Computed values

compound, space group, system, theory, remark, result, lab value
HfZrTiSnS8, -, two-dimensional (2D) nanosheet, vdW-DF-C09, -, valence band maximum below the vacuum level 6.2 eV, -
TiGeSi2N4O2, P1, -, PBE, doubtful, hole conductivity effective mass (directional harmonic mean) 1.761 m0, -
LuScO3, P3m1, "(11-20)-oriented surface, 6.9 Å film", PBE, doubtful: it includes the strain energy of another functional's geometry, E_surf 1.3 J m-2, -
β-tin Si, I41/amd, "(001)-oriented surface, 16.5 Å film", r²SCAN, -, average DOS within approximately ±0.2 eV of the Fermi level 0.340 states/eV per atom, -
alpha-ZrNBr, -, "two-dimensional (2D) nanosheet, 2 layers", LDA, -, electron band mass 0.28 m0, -
α-CaF2, -, "(111)-oriented surface, 15.7 Å film", HSE06@PBE, -, computed minimum direct band gap 9.018 eV, "bulk CaF2 (fluorite, Fm-3m): smallest direct gap = 11.7 eV (single crystal, Γ15-Γ1 interband transition, above exciton peak, reflection spectra)"
InGaAlP3, P3m1, -, PBEsol, -, atomic volume 22 Å^3/atom, -
In2AlGa2As4Sb, Cm, -, PBEsol, -, ΔEf -0.2 eV per atom, -
CoNi3Si2, Pmc21, "Sb atom occupying a Si lattice site (next to 4 Co and 6 Ni), 1 in 8", rSCAN, doubtful: it includes the strain energy of another functional's geometry, ΔE_sub 2.1 eV, -
half-Heusler TiPtSn, -, -, SCAN, -, computed band gap 1.1 eV, -
hcp Cu, -, "(10-10)-oriented surface, 13.1 Å film", LDA, -, average DOS within approximately ±0.2 eV of the Fermi level 0.350 states/eV per atom, -
insoluble anhydrite (CaSO4), -, "(001)-oriented surface, 7.0 Å film", r2SCAN+D3(BJ), -, E_vac − E_CBM 1.2 eV, -
TiGeO4, Cmmm, "(100)-oriented surface, 9.6 Å film", r2SCAN+rVV10, -, E_vac − E_CBM 6.3 eV, -
AuCu2, P-3m1, -, PBE, -, ΔEf 0.0 eV per atom, -
SnGeSe4, I-4, "In atom occupying a Sn lattice site, 1 in 5", PBEsol, -, total spin magnetic moment of the cell 0.925 μ_B; max. atomic spin moment ms 0.115 μ_B, -
SnPb3O4, I4mm, "two-dimensional (2D) nanosheet, 1 layer", HSE06@PBE, -, computed band gap 3.3 eV, -
Tl2Te5, I4/m, -, PBEsol, doubtful, Poisson's ratio (Voigt–Reuss–Hill average) 0.265; longitudinal sound speed in the polycrystalline material 2.135 km s⁻¹; transverse sound velocity vt of the polycrystalline aggregate 1.207 km s⁻¹; Debye temperature from elastic constants 124.1 K, -
MnSnH3, Cmcm, "two-dimensional (2D) nanosheet, 1 layer", PBE+D3(BJ), -, average DOS within approximately ±0.2 eV of the Fermi level 0.263 states/eV per atom, -
Lu3ScGa2Al2O12, R3, -, PBEsol, -, computed band gap 4.1 eV, -
Zn3TeO2, Cmc21, -, PBE, -, crystal density 5.955 g/cm³; ⟨dNN⟩ 2.140 Å; lattice parameter a 10.98 Å; b 6.202 Å; c lattice constant 5.827 Å; average nearest-neighbor distance around Te (CN = 4) 2.682 Å, -
Zn2SSe, P-4m2, "Mn atom occupying a Zn lattice site, 6.25% Mn", PBEsol, -, total spin magnetic moment of the cell 5 μ_B; max. atomic spin moment ms 4.050 μ_B, -
Ni2GeSi, Pmc21, "(010)-oriented surface, 5.6 Å film", PBEsol, -, ⟨dNN⟩ 2.262 Å; distance between the top and bottom atomic planes of the slab 4.089 Å; shortest interatomic distance 2.224 Å, -
GaS, P63mc, "two-dimensional (2D) nanosheet, 1 layer", HSE06@PBE, -, E_vac − E_CBM 3.5 eV, -
NaLi3InVO6, P1, -, PBEsol, -, atomic volume 12 Å^3/atom, -